hydroxylated α-cristobalite SiO2(101) with 4.9 single silanols per nm², reaction O-Hf(NEtMe)3* + MeOH → O-Hf(NEtMe)2(OMe)* + HNEtMe (co-reactant's ligand exchange; following O-H* + Hf(NEtMe)4 → O-Hf(NEtMe)3* + HNEtMe; the grafted Hf is bonded to one O and one OH of the surface), periodic surface cell, 1.63 nm²; r2SCAN+rVV10; interatomic distance of the newly created Hf-O bond in the reaction product 1.95 Å; interatomic distance of the newly created H-O bond in the reaction product 0.98 Å